Calculated properties

According to r²SCAN, Sm3NiSi2 (Pnma) has an average QTAIM charge of Sm of 1.37 e, an average QTAIM charge of Ni of -0.92 e and an average QTAIM charge of Si of -1.60 e. According to r2SCAN+rVV10, ZnScInSe3 (Cmcm) has an average QTAIM charge of Zn of 0.70 e, an average QTAIM charge of Sc of 1.79 e, an average QTAIM charge of In of 0.70 e and an average QTAIM charge of Se of -1.07 e. At the r²SCAN level, Y3RhPt2Zn3 (P-62m) shows an average QTAIM charge of Y of 1.73 e, an average QTAIM charge of Rh of -1.32 e, an average QTAIM charge of Pt of -1.86 e and an average QTAIM charge of Zn of -0.05 e. According to r2SCAN+rVV10, Li3AuI4 (Pmn2_1) has an average QTAIM charge of Li of 0.89 e, an average QTAIM charge of Au of 0.04 e and an average QTAIM charge of I of -0.68 e.